Simulation summary

crystal  space group  method  formation energy from the elements [eV atom⁻¹]
BiSbCl$_8$  P$\bar{1}$  rev-vdW-DF2  -0.91
BaIn$_2$BiSb  P2/m  r2SCAN+rVV10  -0.60
Rb$_2$PaCl$_6$  Fm$\bar{3}$m  HSEsol  -2.19
BeCrN2  R3m  GGA-PBEsol  -0.85
Ti$_3$C  Cm  r²SCAN  -0.55
W$_{10}$O$_3$N$_{15}$  Cm  HSE  -0.59
ZrNbMn$_4$  R3m  r2SCAN+rVV10  -0.07
Ba2Zn3Se5  Pca21  r²SCAN  -1.44
ScHf$_3$N$_4$  Pm$\bar{3}$m  r²SCAN  -2.01
Mn$_2$Fe$_6$H  Fm$\bar{3}$m  r²SCAN  0.09
Pt2Se  P4/nmm  r2SCAN+rVV10  0.01
In3B4  C2/m  r²SCAN  0.05